Computed values

With DFT (r2SCAN), we obtain for NaCaCrH6 (F-43m) a net moment of 0.00 μB per atom. With DFT (r2SCAN), we obtain for CsK2RhF6 (R3m) a net moment of 0.00 μB per atom. Calculations on MnRhO3 (R-3) with r2SCAN+rVV10 yield a net moment of 0.80 μB per atom. With r2SCAN+U, we obtain for orthorhombic ZnVSiO$_{4}$ (Imma, orthorhombic) a net moment of 0.00 μB per atom.